Calculated properties

* CaAu₁₀Ag₂ (space group P1̄): r2SCAN+SOC (remark: doubtful) electronic DOS in a window of about ±0.4 eV centered on the Fermi energy 0.250 states/eV per atom
* Nb₃MoCo₈ (space group Cm), neutral cobalt-site vacancy (site 2 of 6), supercell of 36 atoms: r2SCAN electronic DOS in a window of about ±0.4 eV centered on the Fermi energy 1.360 states/eV per atom
* RhNi₅Cu₆ (space group P2/m), iron-on-nickel substitution (next to 8 Cu and 4 Ni), 1/10 substitution: rMS-RPBEl electronic DOS in a window of about ±0.4 eV centered on the Fermi energy 1.089 states/eV per atom, spin polarization P close to the Fermi level -39.33 %, net spin magnetisation per cell 8.221 μB, maximum local spin moment 3.130 μB
* Zr₂Pt₃Se₁₀ (space group P3̄m1): r2SCAN+D3(BJ) electronic DOS in a window of about ±0.4 eV centered on the Fermi energy 0.132 states/eV per atom